{"formula": "VTaO₅", "sg": "P2/m", "case": "pressure: 2.5 GPa", "xc": "PBEsol", "calculated band gap [eV]": 0.5}
{"formula": "ordered Hf₀.₅Zr₀.₅GeO₄", "sg": "P2", "xc": "LDA", "remark": "doubtful: it includes the strain energy of another functional's geometry", "formation energy [eV/atom]": -2.8}
{"formula": "GaCu₂ScO₄", "sg": "P3̄m1", "case": "(0001) biaxial strain, ε = -3%", "xc": "r2SCAN", "energy relative to the unstrained structure [meV/atom]": 18.52, "mean in-plane normal stress in the tension-positive convention [GPa]": -8.801}
{"formula": "ordered Sr₀.₈₇₅Ca₀.₁₂₅TiO₃", "sg": "Pm3̄m", "xc": "MACE-MPA-0 (machine-learned potential)", "formation energy [eV/atom]": -3.3}
{"formula": "β-Ge3N4", "sg": "P63/m", "xc": "PBEsol", "cell volume per atom [Å^3/atom]": 12}
{"formula": "AlRu₂Mn", "sg": "I4/mmm", "case": "(001) biaxial strain, ε = -3%", "xc": "r2SCAN+rVV10", "density of states within about 0.4 eV of the Fermi energy [states/eV per atom]": 0.460, "max. atomic spin moment m_s [μB]": 2.771}
{"formula": "CuAu-ordered Ga₀.₅Al₀.₅N", "xc": "HSE06@PBE", "calculated band gap [eV]": 4.4}
{"formula": "MgLa2GeO6", "sg": "P4/mmm", "xc": "MACE-MPA-0 (machine-learned potential)", "cell volume per atom [Å^3/atom]": 12}